At the LAK ΔSCF on r2SCAN geometries level, an In atom (with a share of the trapped electrons; neighbours O at 2.06, 2.22, 2.23, 2.29 and 2.53 Å; nearest metal In at 2.82 Å; 2.01 Å from the defect) at an O vacancy (charge 0; the missing O was bonded to 3 In and 1 Ga; nearest metals In at 1.9 Å, In at 2.0 Å, In at 2.5 Å, Ga at 2.5 Å and Ga at 2.9 Å) in amorphous InGaZnO4 (remark: not checked against measurements; a learned potential made the glass) shows an In 3d binding energy relative to the average for indium in the defect-free film of -0.13 eV.